compound	space group	method	result
C11H11NO4S	P-1, No. 2	r2SCAN+rVV10	electron mass 10° off the [10−1] direction 2.6 m_e; electron mass 18° off the [110] direction 20 m_e; electron mass 21° off the [1−10] direction 36 m_e
Na3Pb2NbS6	C2/m, No. 12	r2SCAN	electron effective mass along the b axis 1.8 m_e; conduction-band effective mass at 5° from the a axis 2.4 m_e; electron effective mass at 5° from the normal to the ab plane 3.0 m_e